Simulation summary

crystal, symmetry, theory, remark, mixing energy relative to Al4NPAs2 and In4NPAs2 in the Amm2 structure [meV atom⁻¹]
orthorhombic InAl3NPAs2, Amm2, LDA, doubtful: it includes the strain energy of another functional's geometry, 48.19
orthorhombic In3AlNPAs2, Amm2, HSE06, doubtful: it includes the strain energy of another functional's geometry, 77.13